Simulation summary

formula  symmetry  system  method  result
Sc2ZnGeO5  P3m1  -  rev-vdW-DF2  atomic volume 12 Å³/atom
CrZn  P4/nmm  spins up-down-up-down  DFT (r2SCAN)  atomic volume 13 Å³/atom
Gd$_{2}$NiZn$_{3}$  #25  uniaxially strained by +1.5% along [010], zero transverse strain  DFT (r2SCAN)  N(E) within ~0.2 eV of E$_{F}$ 0.677 states/eV per atom; spin polarization P close to the Fermi level 12.93 %; largest local spin magnetic moment μ$_{spin}$ 6.912 Bohr magnetons
MnGeO$_{2}$  #129  -  PBEsol+DMFT  maximum PM-phase persistent d-shell moment 4.781 Bohr magnetons; maximum equal-time d-shell moment 4.804 Bohr magnetons
Rh8Ga  I4/mmm  -  PET-OMat-S (machine-learned potential)  Voigt–Reuss–Hill shear modulus 103.8 GPa; Young's modulus (Voigt–Reuss–Hill average) 269.9 GPa; second-order elastic constant C$_{11}$ 381.8 GPa; second-order elastic constant C$_{12}$ 122.3 GPa; second-order elastic constant C$_{13}$ 170.0 GPa; second-order elastic constant C$_{33}$ 334.5 GPa
W2MnPd9  P4/mmm  -  hybrid DFT (HSE06)  N(E) within ~0.4 eV of E$_{F}$ 0.355 states/eV per atom; spin polarization P close to the Fermi level 69.77 %; largest local spin magnetic moment μ$_{spin}$ 4.542 Bohr magnetons
C4H12F4O2Te2Ge2  P-1  at 4.5 GPa  hybrid DFT (HSE06)  calculated energy band gap 4.1 eV
HfMnRhFe  #216  -  OFR2  enthalpy of formation -0.3 eV atom⁻¹